Simulation summary

Task: estimate the DFT-r2SCAN result for ZnCu<sub>2</sub>Pd<sub>6</sub> [#69].
Answer: (ρλ)_max (worst transport axis) 12.1 ×10⁻¹⁶ Ω m²

Q: What does DFT-r2SCAN give for CaCuSi [I41md]?
A: The (ρλ)_max (worst transport axis) is 16.2 ×10⁻¹⁶ Ω m².

Q: What does DFT-r2SCAN give for CuIrNiSr [#160]?
A: The (ρλ)_max (worst transport axis) is 94.5 ×10⁻¹⁶ Ω m².

Q: What does DFT-r2SCAN give for In<sub>4</sub>AuPd<sub>15</sub> [#123]?
A: The (ρλ)_max (worst transport axis) is 18.5 ×10⁻¹⁶ Ω m².

Task: estimate the DFT-r2SCAN result for Rh<sub>5</sub>Ni<sub>2</sub>Fe [#139].
Answer: (ρλ)_max (worst transport axis) 8.94 ×10⁻¹⁶ Ω m² and spin polarization of the current 14 %

Q: What does DFT-r2SCAN give for Pd<sub>3</sub>Sc<sub>3</sub>Ge<sub>2</sub>Si [#189]?
A: The (ρλ)_max (worst transport axis) is 19.2 ×10⁻¹⁶ Ω m².

Q: What does DFT-r2SCAN give for Zn<sub>4</sub>Cu<sub>2</sub>Sr [#139]?
A: The (ρλ)_max (worst transport axis) is 14.0 ×10⁻¹⁶ Ω m².

Q: What does DFT-r2SCAN give for VCuAu2 [P4/mmm]?
A: The (ρλ)_max (worst transport axis) is 17.5 ×10⁻¹⁶ Ω m².

Q: What does DFT-r2SCAN give for GaTaTiC [#187]?
A: The (ρλ)_max (worst transport axis) is 26.2 ×10⁻¹⁶ Ω m².

Task: estimate the DFT-r2SCAN result for In<sub>2</sub>Pd<sub>2</sub>La [#11].
Answer: (ρλ)_max (worst transport axis) 32.4 ×10⁻¹⁶ Ω m²

Task: estimate the r2SCAN+rVV10 result for Sr2GeAsP [P21/m].
Answer: (ρλ)_max (worst transport axis) 339 ×10⁻¹⁶ Ω m²

Q: What does DFT-r2SCAN give for Sr2TiRh4As3 [P-4m2]?
A: The (ρλ)_max (worst transport axis) is 44.1 ×10⁻¹⁶ Ω m².